Calculated properties

r2SCAN meta-GGA predicts that Nb1 Ni15 Sb4 (P4/mmm, no. 123) has a states at the Fermi level per eV per atom of its element (Nb 4d) of 0.55, a states at the Fermi level per eV per atom of its element (Ni 3d) of 0.72, a states at the Fermi level per eV per atom of its element (Sb 5s) of 0.024 and a states at the Fermi level per eV per atom of its element (Sb 5p) of 0.51.

r²SCAN+U+rVV10 gives Cl6 Cr1 Sr1 Tl1 (P$\bar{3}$1c, no. 163) a field gradient Vzz (Tl) of 0.46 ×10²¹ V/m², a field gradient's asymmetry (Tl) of 0.00, a field gradient Vzz (Sr) of 4.56 ×10²¹ V/m², a field gradient's asymmetry (Sr) of 0.00, a quadrupole coupling size (Sr) of 33.6 MHz and a highest NQR line (Sr) of 5.60 MHz.